Simulation summary

Task: estimate the r²SCAN+rVV10 result for N2H8S5 (P21/c).
Answer: N–H nearest-neighbor distance 1.02 Å and shortest S–S bond length 2.05 Å

Task: estimate the r²SCAN shifted to the HSE06 gap result for the strontium cerium tin oxide Sr2CeSnO6 (P21/c).
Answer: optical absorption edge at 1 μm⁻¹ (direct transitions only) 4.63 eV, calculated absorption edge offset above Eg 0.34 eV, optical absorption edge at 10 μm⁻¹ (direct transitions only) 4.70 eV, direct absorption coefficient at 589 nm 0.00 per μm and theoretical maximum power conversion efficiency of a 0.5 μm thick solar cell from direct absorption 0.0 %

Q: What does r2SCAN give for the titanium indium bismuth nitride Ti4InBiN2 (P-6m2)?
A: The g(EF) is 0.61 per eV per atom.

Task: estimate the r2SCAN result for the sodium uranium oxide Na2UO4 (Pccn).
Answer: ⟨V_Bader⟩(Na) 9.2 Å³, ⟨V_Bader⟩(U) 14.4 Å³ and ⟨V_Bader⟩(O) 17.4 Å³